| formula | space group | method | result |
|---|---|---|---|
| ZrNbMn3Al | P63mc | DFT-r2SCAN | lowest optical vibration at Γ 116 cm⁻¹; highest vibration at Γ, without the longitudinal shift 392 cm⁻¹ |
| Mg4(BH4)(BO3)2F | P2 | r²SCAN+rVV10 | lowest optical vibration at Γ 33 cm⁻¹; highest vibration at Γ, with the longitudinal shift 2469 cm⁻¹ |
| NiMoN2 | P6_3/mmc | DFT-r2SCAN | lowest optical vibration at Γ 93 cm⁻¹; highest vibration at Γ, without the longitudinal shift 684 cm⁻¹ |
| B2O3 | Cc | r²SCAN+rVV10 | lowest optical vibration at Γ 32 cm⁻¹; highest vibration at Γ, with the longitudinal shift 1568 cm⁻¹ |
| RaRhCuH6 | Pbcm | DFT-r2SCAN | lowest optical vibration at Γ 43 cm⁻¹; highest vibration at Γ, without the longitudinal shift 1969 cm⁻¹ |
| Mg2CoO4 | P4_122 | r²SCAN+U | lowest optical vibration at Γ 160 cm⁻¹ |
| NaSc5Ti2VN9 | P3m1 | DFT-r2SCAN | lowest optical vibration at Γ 65 cm⁻¹; highest vibration at Γ, without the longitudinal shift 693 cm⁻¹ |
| Mo3C2 | R-3c | DFT-r2SCAN | lowest optical vibration at Γ 102 cm⁻¹; highest vibration at Γ, without the longitudinal shift 670 cm⁻¹ |
| Li6Ni2CuN3 | P-3m1 | DFT-r2SCAN | lowest optical vibration at Γ 102 cm⁻¹; highest vibration at Γ, without the longitudinal shift 923 cm⁻¹ |